We ran hybrid DFT (HSE06) on orthorhombic WMoIrAg(010) (Pmm2) (film 6.7 angstroms in thickness) and found that its electron work function is 5.0 eV. We ran DFT (r2SCAN) on hexagonal Zr3Ti3GeSi2(10-10) (P-62m) (film 6.1 angstroms in thickness) and found that its electron work function is 3.7 eV. We ran DFT (r2SCAN) on a (100)-oriented slab of AgCu4Al2 (slab thickness of about 8 Å, indexed in the ordered cell, Ag atoms nearest the surface replaced with Ir) and found that its electron work function is 4.4 eV. We ran hybrid DFT (HSE06) on tetragonal YCuSb2(100) (P4/nmm) (film 8.5 angstroms in thickness) and found that its electron work function is 4.2 eV. When a (0001)-oriented slab of Mn3Co (≈8 Å thick, Co → Ni substitution at the outermost Co sites) is calculated with DFT (r2SCAN), the electron work function is 5.1 eV. We ran HSE12s on trigonal Mg6Pd2Cu(11-20) (P-3m1) (film 4.6 angstroms in thickness) and found that its electron work function is 3.4 eV. When tetragonal MnRh5In4(101) (P4/mmm) (film 6.2 angstroms in thickness) is calculated with DFT (r2SCAN), the electron work function is 3.9 eV. When the (100) surface of TiCu3 (Pmmn) (4.3 Å film) is calculated with r2SCAN+D3(BJ), the electron work function is 4.3 eV.